crystal & symmetry & functional & ΔH$_{f}$ [eV/atom] \\
\hline
monoclinic Ba$_{2}$NpO$_{2}$(PO$_{4}$)$_{2}$ & C2/m, no. 12 & r2SCAN+U & -3.08 \\
Na2CeSb2S6 & C2/m & r2SCAN+rVV10 & -1.09 \\
monoclinic NaCdSbTe$_{3}$ & P2$_{1}$/m, no. 11 & r2SCAN+rVV10 & -0.48 \\
orthorhombic CaRhAs$_{2}$ & Cmcm, no. 63 & r²SCAN & -0.85 \\
tetragonal Sc$_{4}$TiAl$_{3}$ & P4/mmm, no. 123 & r²SCAN & -0.39 \\
monoclinic (NH$_{4}$)$_{2}$Co(SO$_{4}$)$_{2}$·6H$_{2}$O & P2$_{1}$/c, no. 14 & r2SCAN+U+rVV10 & -1.11 \\
rhombohedral KMo(BO$_{3}$)$_{2}$ & R$\bar{3}$, no. 148 & r2SCAN+U & -2.37 \\
rhombohedral Sc$_{2}$Au$_{17}$ & R$\bar{3}$m, no. 166 & r²SCAN & -0.11 \\